| compound | case | theory | remark | mean ΔE_rxn from zero up to this coverage [eV] | average ΔE of reaction over the coverage range from 0.8 per nm² to the present coverage [eV] |
|---|---|---|---|---|---|
| 1.6 O per nm² adsorbed on fully H-capped Ge(111) (one H on every topmost Ge) | reaction 1/2 O2(g) → O(surface), 1.25 nm² cell | HSE06//r2SCAN+rVV10 | r2SCAN+rVV10 missed its lab check on metals | -2.48 | -2.51 |